Computed values

compound; space group; system; theory; remark; result
bare MgO(100); -; "surface Mg atom (bonded to 5 O, and to N of the adsorbate; 0.1 Å above the adsorbate-free surface's top heavy atom) beside intact adsorbed HNMe2, coverage 0.71 per nm²"; r2SCAN ΔSCF on r2SCAN+rVV10 geometries; its calibration, in a metal, may not carry over; Mg 2p3/2 core-level binding energy (CLBE, from the surface's pre-adsorption vacuum level, aligned to one measured peak) 53.51 eV
reaction Ru(EtCp)(dmpd)* + O* → Ru(cyclo[C(CHCH3)CHCHCHCH])(dmpd)* + OH* on Ru(10-11); -; dmpd: 2,4-dimethylpentadienyl; optB88-vdW//rev-vdW-DF2; "this method puts whole depositions too far uphill; close to its periodic image, so may depend on the cell's size"; reaction energy for separately adsorbed reactants and products -2.31 eV
amorphous-phase HfO2, θ(F) = 6.7 nm⁻²; -; reaction Hf(CH3)2* + F* + CH4(g) → Hf(CH3)3* + HF(g) at a top Hf atom (originally bonded to 5 F and 1 O), 1.19 nm² surface cell; r2SCAN+rVV10; "not checked against measurements; a state may be metastable; one patch of a glass that a learned potential made; the surface is metastable, as it has a lower form"; reaction energy for uptake of the ligand 2.78 eV
gaseous RhBr(CO); -; name: bromo(carbonyl)rhodium; ωB97X-D3(BJ); -; "Rh–Br separation 2.410 angstrom; Rh–C separation 1.926 angstrom; Br-Rh-C bond angle 180 deg"
wurtzite GaN; P63mc; N-on-Ga antisite defect (N(Ga)), charge +3, spin 1/2, about Cs symmetry, nucleus: N with 3 Ga at 1.92 to 1.95 Å, with the most spin; HSE06 hybrid DFT; -; atomic p spin population ρp (PAW sphere) 0.546 electrons
clean surface of InGaZnO4 in the amorphous phase; -; F atom (bonded to Zn and Ga of the surface) of reacted CF2 (split into CF (on Ga and O) and F (on Ga and Zn)), 0.86 nm⁻² coverage; PBEsol ΔSCF on r2SCAN+rVV10 geometries; "not checked against measurements; one small patch, and a learned potential made the glass; other products may be lower"; ΔEB(F 1s) relative to C-bonded F in CF2 gas -5.38 eV
GeH4 on fluorinated alpha-Al2O3(0001) with 15.3 bridge-bonded F per nm²; -; associative (non-dissociative) adsorption at 0.73 nm⁻²; r2SCAN+rVV10; -; "deformation energy of the substrate 0.00 eV; energy cost of distorting the adsorbate from its free geometry to its adsorbed geometry 0.00 eV; E_int between the deformed adsorbate and surface -0.16 eV; non-local dispersion part of the adsorption energy -0.12 eV; change in vibrational zero-point energy (ZPE) due to adsorption 0.03 eV; largest harmonic wavenumber of the adsorbed species 2173 cm⁻¹"
MnP-type NiSi(010) / 4 atomic planes of rock-salt TiN(001) / MnP-type NiSi(010) junction; -; layers given from bottom to top, coincidence supercell of 5:16:5 surface cells, strain ≤ 3%, close-packed directions rotated by 3° then 3° from one crystal to the next; GGA-PBEsol; "the same calculation in r2SCAN missed its lab check; an idealized interface; a lower structure may exist"; "work of adhesion (between the lower NiSi and the TiN) 1.44 J/m²; W_adh of the upper NiSi on TiN 1.46 J m⁻²"
gaseous SiCp; -; name: (cyclopentadienyl)silicon; ωB97M-V//ωB97X-D3(BJ); a ground state's spin is unsure; "C 2p character of the excess-electron orbital in the rearranged anion 53 %; Si 3p character of the excess-electron orbital in the rearranged anion 38 %; spatial extent (rms radius) of the excess-electron orbital in the anion at its rearranged geometry 2.2 angstrom"
wurtzite AlN; -; O interstitial defect (O(i)), ground-state configuration along the migration path; HSE06 hybrid DFT; not checked against measurements; relaxation volume in charge state 0 9.3 Å³
Mo; Im-3m; (112) coherent twin boundary, compressed by 3% perpendicular to the plane, with the work term for that constant stress included; RPBE on r2SCAN geometries; not checked against measurements; fault energy per unit area 648 mJ/m²
reaction Al(C2H5)(MeCp)* → Al(MeCp)* + C2H5* on Al/Sc-terminated Al3Sc(111); -; -; r2SCAN+rVV10//rev-vdW-DF2; the same calculation in rev-vdW-DF2 missed its lab check; activation barrier relative to the adsorbed reactant 0.55 eV
gas-phase dissociative ionization e⁻ + i-C3F7OCH3 → CH3OC(CF3)2⁺ + F + 2 e⁻; -; parent molecule: heptafluoroisopropyl methyl ether; r2SCAN-D4//ωB97X-D3(BJ); -; thermochemical onset at 0 K 12.79 eV
polar orthorhombic (Pca21) HfO2 with Gd on 12.5% of the cation sites and Ta on 12.5% of the cation sites; -; fully relaxed Hf24Gd4Ta4O64 supercell, one special quasi-random structure; HSE06 hybrid DFT; not checked against measurements; "a-axis lattice constant 5.275 angstrom; b-axis length 5.068 angstrom; lattice parameter c 5.098 angstrom"
tetragonal P4mm PbTiO3(001) ferroelectric capacitor with Pt(001) electrodes under short-circuit boundary conditions; -; 9 cation planes thick, ending in TiO2, fcc Pt strained to fit the film, abrupt single-domain model; PBEsol on r2SCAN+rVV10 geometries; "the same calculation in r2SCAN+rVV10 missed its lab check; the film is so thin that its interfaces distort its middle; a band edge is near the Fermi level in r2SCAN+rVV10, so carriers may spill into the film; includes any change in the interface's bonding"; ΔΦB for electrons (P away from electrode − P toward electrode) 0.61 eV
Si(110):H; -; reaction SnCl2(g) + H* → SnHCl2* (insertion in a surface bond) at a surface Si atom, 1.25 nm² supercell; transition-state theory on HSE06-D3(BJ)//r2SCAN+rVV10 with a CCSD(T) cluster correction; not checked against measurements; "decadic logarithm of the unimolecular rate constant (s⁻¹) for reaction of the adsorbed complex at 800 °C 4.4; decadic logarithm of the unimolecular rate constant (s⁻¹) for reaction of the adsorbed complex at 1000 °C 5.7"
gas-phase formation of Nb(CH3O)I4 and HI from NbI5 and CH3OH by protonolysis; -; -; CCSD(T)//ωB97X-D3(BJ); the same calculation in ωB97M-V missed its lab check on transition metals' reaction enthalpies; ΔH of reaction at 298 K -45.3 kJ/mol
wurtzite AlN containing 25 at.% scandium relative to total cations; -; (0001) film, εxx = εyy = -1%, single SQS cell (Al36Sc12N48); r2SCAN+rVV10; -; "effective CN of Al 4.0; average length of bonds to Al 1.894 angstrom; effective CN of Sc 4.0; average length of bonds to Sc 2.062 angstrom; effective CN of N 3.8; average length of bonds to N 1.922 angstrom"
gaseous SiCl2(OMe); -; name: dichloro(methoxo)silicon; B2GP-PLYP-D3(BJ)//ωB97X-D3(BJ); not checked against measurements; "VIE 8.59 eV; adiabatic IP 7.20 eV; vertical EA 1.33 eV; adiabatic electron affinity 2.48 eV; vertical electron detachment energy of the anion 3.42 eV"
the gas-phase reaction ReBr(CO)5 → ReBr(CO)4 + CO; -; -; a collision-limit estimate on PBE0-D3(BJ); not checked against measurements; "log10 of the upper limit to the high-pressure-limit rate constant (s⁻¹) at 200 °C 3.5; log10 of the upper limit to the high-pressure-limit rate constant (s⁻¹) at 300 °C 6.1; log10 of the upper limit to the high-pressure-limit rate constant (s⁻¹) at 400 °C 7.9"
In-Ga-Zn oxide (amorphous, 4:2:3 metal atomic ratio); -; "Zn atom (bonded to 4 O and 1 H; to 5 O without the defect; 1.99 Å from the defect) at an O vacancy holding two H (charge 0; as two H on metals; the missing O was bonded to 3 In and 1 Zn; nearest metals Zn at 2.1 Å, In at 2.2 Å, In at 2.3 Å, In at 2.5 Å and Zn at 3.1 Å)"; HSE06 on r2SCAN geometries; "such values missed their lab check; a learned potential made the glass"; ⁶⁷Zn C_Q -22.5 MHz
atomic H on the Ir(111) surface; -; 1.7 H atoms/nm², most stable site; rev-vdW-DF2; -; "frozen-host frequency of the lowest-lying of the three vibrational modes of the hydrogen atom 387 cm⁻¹; middle of three vibrational eigenfrequencies with only the H atom free to move 419 cm⁻¹; H vibrational frequency (highest of three modes, frozen lattice) 2126 cm⁻¹"
In-Ga-Zn oxide (amorphous, 5:1:3 metal atomic ratio); -; "O atom (bonded to 2 In and 1 Zn; to 1 In and 2 Zn without the defect; 2.85 Å from the defect) at interstitial H (charge -1; as a hydroxyl; nearest metals Zn at 2.4 Å, In at 2.6 Å, Zn at 2.6 Å, In at 2.7 Å and Zn at 2.9 Å)"; LAK on r2SCAN geometries; "such values missed their lab check; a learned potential made the glass; it may ionize in a larger cell; metals trap two of the electrons, and in HSE06 such forms are almost never as stable as charge +1; includes a lasting rearrangement of the glass"; ¹⁷O quadrupole coupling C_Q (eQV_zz/h) -3.68 MHz
an isolated pair of neutral C and Na atoms; -; lowest electronic state found, relative to the separate atoms; scalar-relativistic Hartree-Fock; not checked against measurements; "E_int at R = 1.3 Å 8.110 eV; E_int at R = 1.4 Å 5.613 eV; E_int at R = 1.5 Å 3.333 eV; E_int at R = 1.6 Å 1.674 eV; E_int at R = 1.8 Å -0.265 eV; E_int at R = 2 Å -1.077 eV"